Calculated properties

At the HSE06 level, O₆Ti₂Zr (Immm) (lattice fixed to that of Hf₂ZrO₆) shows a theoretical electronic band gap of 2.75 eV.
According to MACE-MPA-0 (machine-learned potential), NiPtSi (I4̄m2) (remark: without LO-TO splitting) has an ω_max(Γ) of 314 1/cm.
According to PBEsol, CoNiO₆Sr₂ (P4/mmm) has a magnetization M of 0.36 μ_B/atom.
At the PBEsol level, AlB₂GaN₄ (Amm2) (+1% axial strain in the [001] direction) shows a lowest zone-center optical phonon frequency (negative if imaginary) of 194.4 1/cm, a mean electronic dielectric constant ε_∞ of 5.187 and a n_avg (long-wavelength limit, mean over directions) of 2.277.
At the PBEsol level, Fe₂Ni₅Pt (Pmmm) (-1.2% (100) biaxial strain) shows a magnetization M of 1.17 μ_B/atom.
At the PBEsol level, La2TiGaO6 (P4/mmm) (at 10 GPa) shows a unit cell dimension a of 3.829 Å, a unit-cell parameter c of 7.669 Å, a D_calc of 7.258 g/cm³, an average nearest-neighbor distance ⟨d_NN⟩ of 2.064 Å, a shortest Ti–neighbor distance in the first coordination shell of 1.914 Å and a longest Ti bond length in the first coordination shell of 1.937 Å.
At the r2SCAN level, AlMo₄W₃ (P2) shows a unit cell dimension a of 2.732 Å, a b-axis length of 8.901 Å, a unit-cell parameter c of 5.239 Å, a D_calc of 12.76 g/cm³, an average nearest-neighbor distance ⟨d_NN⟩ of 2.701 Å and a β angle of the conventional unit cell of 100.6 degrees.
According to PBEsol, NaTlO (P63mc) (-0.5% biaxial strain in the (0001) plane) has a m_h* (harmonic average over directions) of 1.505 m_e, a ΔE vs. the undeformed cell of 0.406 meV per atom and an average in-plane normal stress (+ tensile, − compressive) of -0.465 GPa.
According to PBE+rVV10L, CuW₃ (Cmmm) (P = 4.5 GPa) has a DOS within ~0.2 eV of E_F of 0.610 states/eV per atom and an average Fermi velocity of 5.106 10⁵ m/s.
According to SevenNet-0 (machine-learned potential), HfZrMoN3 (P3m1) has an elastic modulus C44 of 10.82 GPa, a Poisson's ratio (Voigt–Reuss–Hill average) of 0.468, a longitudinal sound velocity v_l (polycrystalline) of 4.796 km/s, an isotropic aggregate V_S of 1.178 km/s and a Θ_D (elastic) of 178.0 K.
At the PBEsol level, BaO₆SrZr₂ (Amm2) shows a D_calc of 5.819 g/cm³, an average nearest-neighbor distance ⟨d_NN⟩ of 2.201 Å, a unit cell dimension a of 8.303 Å, a b-axis length of 5.873 Å, a unit-cell parameter c of 5.893 Å and an average distance from the Zr site to its 6 nearest neighbors of 2.080 Å.
According to PBE, FePt (iron platinum) (R3̄m) has a magnetization M of 1.57 μ_B/atom. Experiment gives FePt (L1_0, P4/mmm) a saturation moment per atom of 1.7 μB (approximate value, magnetometry).